DFT results

At the r2SCAN meta-GGA level, the (10-10) facet of hexagonal Mo2Zn3Ga (#194) (different surface termination) shows a work function of 4.42 eV.
According to r2SCAN+rVV10, the (10-17) facet of rhombohedral Zr2N (#166) has a work function of 3.46 eV.
At the r2SCAN+rVV10 level, the (111) facet of cubic LaRu3C (#221) shows a work function of 3.70 eV.
According to r2SCAN+rVV10, the (100) facet of monoclinic CsNdCuTe3 (#11) has a work function of 5.36 eV.